Simulation summary

compound  functional  remark  log10 of the upper-bound first-order rate constant (s⁻¹) in the high-pressure limit at 200 °C  log10 of the upper-bound first-order rate constant (s⁻¹) in the high-pressure limit at 300 °C  log10 of the upper-bound first-order rate constant (s⁻¹) in the high-pressure limit at 400 °C
the gas-phase reaction GeCl(NH2)3 → GeCl(NH2)2 + NH2  a collision-limit estimate on r2SCAN-D4//PBE0-D3(BJ)  not checked against measurements  -18.0  -11.6  -7.1
gas-phase reaction ScEt3 → ScEt2 + Et  a collision-limit estimate on ωB97M-V//PBE0-D3(BJ)  not checked against measurements  -12.1  -6.6  -2.8